Computed values

[r²SCAN+rVV10] otherwise hydrogen-covered germanium (001)-(2×1) surface, reaction CH3* + H* → CH4(g) (recombinative desorption) at the two atoms of one dimer (Ge-CH3 and Sn-H), 2.56 nm² cell (remark: the surface rearranged as it relaxed): transition-state interatomic distance of the C–H bond made in the reaction = 1.56 Å, transition-state interatomic distance of the Ge–C bond broken in the reaction = 2.21 Å, transition-state interatomic distance of the Sn–H bond broken in the reaction = 2.31 Å, minimum possible magnitude of the imaginary frequency at the saddle point = 1240 1/cm